DFT results

## Zr2TiGe2 (P4/mbm)
r²SCAN results
nearest neighbours (Ge–Ge): 2.60 Å
nearest neighbours (Zr–Ge): 2.72 Å
nearest neighbours (Ti–Ge): 2.73 Å